Computed values

r²SCAN+rVV10 run on hydrogen-passivated Si(111) surface with one H per outermost Si atom, Ta atom (bonded to 5 F and H) of intact adsorbed TaF5, surface coverage 0.87 nm⁻² finished: smallest bonded Ta–F distance = 1.84 Å, largest bond length d(Ta–F) = 1.88 Å, Ta-H bond distance = 2.11 Å, height above the topmost non-hydrogen atom of the adsorbate-free surface = 3.5 Å
r²SCAN+rVV10 run on clean monoclinic HfO₂(1̄11) surface, Ta atom (in F4Ta; bonded to 4 F, and to 3 O of the surface) of reacted TaF5 (split into F4Ta (on Hf and O) and F (on Hf)), surface coverage 0.76 nm⁻² (remark: other products may be lower) finished: smallest bonded Ta–F distance = 1.85 Å, largest bond length d(Ta–F) = 2.13 Å, length of the shortest bond from tantalum to surface oxygen = 1.91 Å, Ta-O bond length to surface (max) = 2.54 Å, height above the topmost non-hydrogen atom of the adsorbate-free surface = 1.1 Å